Compound & Space group & Method & Bulk elastic modulus [GPa] \\
\hline
Zn$_{2}$AuTi$_{2}$ & P4/mbm & r2SCAN & 125 \\
Pb$_{3}$Li$_{14}$Rb$_{2}$O$_{14}$ & Immm & r2SCAN & 80 \\
MgGa2Al6 & C2/m & r2SCAN & 76 \\
Zr2CuAl & P4/mmm & r2SCAN & 115 \\
Ni9Si2Sb & P4/mmm & r2SCAN & 219 \\
CeCaLi$_{2}$F$_{8}$ & I$\bar{4}$ & r2SCAN & 74 \\
MnWHf & Imma & r2SCAN & 183 \\
GaInCu$_{2}$Te$_{4}$ & I$\bar{4}$ & r2SCAN+rVV10 & 55 \\
InSc$_{2}$Se$_{4}$ & Cmcm & r2SCAN & 58 \\
MgZr2Mo & P4/mmm & r2SCAN & 86 \\
Bi2CoTm6 & #189 & r2SCAN+rVV10 & 67 \\
Sb$_{6}$O$_{5}$F$_{8}$ & P1 & r2SCAN+rVV10 & 18 \\